DFT results

crystal  space group  functional  result
NaPt4As2  P42/mnm, #136  DFT (r2SCAN)  E_form -0.37 eV atom⁻¹
NpPdAuGe2  I-4m2  DFT-PBE  E_form -0.32 eV atom⁻¹
TbNiIn  P-62m, #189  DFT-PBE  E_form -0.51 eV atom⁻¹
MnFeNiAs  Cmcm  DFT (r2SCAN)  E_form -0.23 eV atom⁻¹
NaLu2OF5  P1  DFT (r2SCAN)  bulk modulus 115 GPa
sodium carbide  Immm, #71  GW (G₀W₀@r²SCAN)  computed band gap 6.24 eV
PtInAl  P4/nmm, #129  DFT (r2SCAN)  density 9.59 g/cm³; energy above the convex hull of competing phases 29 meV per atom; cohesive energy per atom 4.67 eV atom⁻¹; total DOS at the Fermi energy 0.35 per eV per atom
NiCoF6  R-3, #148  r²SCAN+U  density 4.39 g/cm³; energy above the convex hull of competing phases 28 meV per atom
Rb3Zr2Cl9  R-3c, #167  r²SCAN+rVV10  mean atomic volume 27.6 Å³/atom
Sr3Mn5As4Se2  Cm, #8  r²SCAN+rVV10  E_form -1.06 eV atom⁻¹
RhSeCl  P-3m1  r²SCAN+rVV10  density 5.90 g/cm³; cohesive energy per atom 4.04 eV atom⁻¹
V4WN5  P-6m2, #187  DFT-PBE  shear elastic modulus 255.3 GPa; Young's modulus of elasticity 611 GPa